First-principles data

a-InGaZnO4 (cooling rate 3 K/ps), H atom (neighbours Ga at 1.61 Å (which has 4 O); nearest O at 2.49 and 2.54 Å) at an O vacancy holding two H (charge +2; as one H on metal and a hydroxyl; the missing O was bonded to 3 Ga; nearest metals Ga at 1.6 Å, Ga at 2.1 Å, Ga at 2.7 Å, Ga at 2.9 Å and In at 3.4 Å)
functional: HSE06 on r²SCAN geometries
remark: such values missed their lab check, which had only other elements; a learned potential made the glass; includes a lasting rearrangement of the glass
²H NMR quadrupolar coupling parameter C_Q: 0.058 MHz
quadrupolar asymmetry parameter ηQ: 0.23